amorphous Si₃N₄ with surface densities of 4.3 NH₂ and 4.3 NH per nm², reaction N-H* + Ru(EtCp)2 → N-Ru(EtCp)* + EtCpH (Ru(EtCp)2 = bis(ethylcyclopentadienyl)ruthenium) at a full inhibitor layer of pinacolborane (bound by HBpin + H* → BC6H12O2* + H2; 1.7 per nm²), less one molecule per cell,, 1.16 nm² slab cell, gas phase at 10 Pa by transition-state theory on optB88-vdW//r2SCAN+rVV10 (remark: not checked against measurements; its edge-sharing tetrahedra may be unusually reactive; one patch of a glass that a learned potential made; the slab has a lower form; with estimated vibrations) -> log10 of the net rate per site in s⁻¹, ignoring competing reactions (150 °C) -18.5, log10 of the net rate per site in s⁻¹, ignoring competing reactions (250 °C) -12.4, log10 of the net rate per site in s⁻¹, ignoring competing reactions (350 °C) -9.8
clean Cu(111), reaction Co(iPr-amd)2 → C16H33CoN4* + H* (by C-H scission; Co(iPr-amd)2 = bis(N,N'-diisopropylacetamidinato)cobalt), 1.48 nm² slab cell, gas phase at 10 Pa by transition-state theory on optB88-vdW//r2SCAN+rVV10 (remark: r2SCAN+rVV10 missed its lab check on sticking probabilities; a lower, reacted state exists; assumes that the H is carried off; the adsorbed molecule has a nearly broken bond) -> log10 of the net rate per site in s⁻¹, ignoring competing reactions (150 °C) 3.6, log10 of the net rate per site in s⁻¹, ignoring competing reactions (250 °C) 4.0, log10 of the net rate per site in s⁻¹, ignoring competing reactions (350 °C) 3.0, log10 of the net rate per site in s⁻¹, ignoring competing reactions (450 °C) 1.8
bare C54-TiSi2(001), reaction C2H5O* → C2H4 + OH* at a full inhibitor layer of ethanol (bound by EtOH → C2H5O* + H*; 5.1 per nm²), 1.57 nm² cell by transition-state theory on rev-vdW-DF2//r2SCAN+rVV10 (remark: r2SCAN+rVV10 missed its lab check on layers' densities and losses; a lower path may exist; the loss may only thin the layer; the slab has a lower form) -> log10 of the net rate per site in s⁻¹, ignoring competing reactions (150 °C) -4.2, log10 of the net rate per site in s⁻¹, ignoring competing reactions (250 °C) -0.9, log10 of the net rate per site in s⁻¹, ignoring competing reactions (350 °C) 1.3, log10 of the net rate per site in s⁻¹, ignoring competing reactions (450 °C) 2.9
a-HfO₂ (6.7 OH/nm²), reaction O-H* + HfCl4 → O-HfCl3* + HCl at a full inhibitor layer of butyltrihydroxysilane (bound by Si(nBu)(OH)3 + OH* → SiC4H11O3* + H2O; 4.2 per nm²), less one molecule per cell,, 1.19 nm² slab cell, gas phase at 10 Pa by transition-state theory on r2SCAN+rVV10 (remark: not checked against measurements; from a constrained structure, not a true saddle; one patch of a glass that a learned potential made; the reference layer relaxed to a lower form; the separated products may be too high; with estimated vibrations) -> log10 of the net rate per site in s⁻¹, ignoring competing reactions (150 °C) -0.3, log10 of the net rate per site in s⁻¹, ignoring competing reactions (250 °C) 2.1, log10 of the net rate per site in s⁻¹, ignoring competing reactions (350 °C) 3.2